Computed values

Crystal & Space group & Functional & Result \\
\hline
Fe$_2$O$_7$Pt$_2$ & Fd$\bar{3}$m & HSE06 & theoretical E$_g$^dir 2.71 eV; theoretical E$_g$^SOC 2.60 eV \\
AmCl$_6$NaRb$_2$ & C2/m & HSE06 & theoretical E$_g$^dir 3.16 eV \\